At the HSEsol level, CrRbF6 (space group R-3) (-3.6% isotropic strain within the (0001) plane) shows a lowest zone-center optical phonon frequency (negative if imaginary) of -207.1 cm-1.

According to DFT-PBEsol, TiCsO6I (space group P312) (-2% isotropic strain within the (0001) plane) has a lowest zone-center optical phonon frequency (negative if imaginary) of 54.37 cm-1, a relative permittivity εr (electronic contribution, averaged over directions) of 3.613, a directionally averaged long-wavelength refractive index of 1.901 and a birefringence (ne − no) of -0.369.